Computed values

formula & space group & case & method & remark & result \\
\hline
Au$_4$Y$_4$SiGe$_3$ & Cm, monoclinic & (010) plane strained biaxially by +2.4% & hybrid DFT (HSE06) & - & mean density of states in a window of roughly ±0.4 eV centred on E$_F$ 0.334 states/eV per atom; total energy per atom referenced to zero strain 11.24 meV/atom; mean in-plane stress (negative in compression) 3.436 GPa \\
silver phosphide (Ag$_3$P$_{11}$) & Cm, monoclinic & (001) plane strained biaxially by -4.5% & PBE0 & - & computed minimum direct band gap 2.432 eV \\
Fe$_7$Ga$_3$ intermetallic & C2/m, monoclinic & - & DFT (PBEsol) & - & bulk modulus B 183 GPa \\
TaMnIrNi intermetallic & Pmmm, orthorhombic & - & WC & doubtful & spin-orbit-induced magnetic anisotropy energy (positive for an easy axis) -0.235 meV/atom; magnetocrystalline anisotropy energy per unit volume (positive values favor an easy axis) -2.839 MJ/m³ \\
B$_2$Al$_{10}$AsP$_7$Sb$_4$ & Cm, monoclinic & - & DFT (r2SCAN) & - & crystallographic density D$_x$ 3.318 g/cc; average nearest-neighbor distance 2.334 Å; lattice parameter a 39.42 Å; unit-cell edge length b 3.879 Å; lattice parameter c 7.100 Å; lattice angle β of the conventional cell 99.33 ° \\
calcium copper cadmium phosphide (Ca$_3$Cu$_2$Cd$_2$P$_4$) & P$\bar{3}$m1, trigonal & - & PET-OMAD-S (machine-learned potential) & - & volume per atom 19.4 Å3/atom \\
NbAu$_5$ intermetallic & Cmmm, orthorhombic & (001) plane strained biaxially by +2% & DFT (PBEsol) & - & mean density of states in a window of roughly ±0.2 eV centred on E$_F$ 0.835 states/eV per atom; total energy per atom referenced to zero strain 3.670 meV/atom; mean in-plane stress (negative in compression) 1.815 GPa \\
CH$_4$N$_2$Se & Pmc2$_1$, orthorhombic & [100]–[001] shear strain: +5.4% & DFT-LDA & - & computed band-gap energy 2.64 eV \\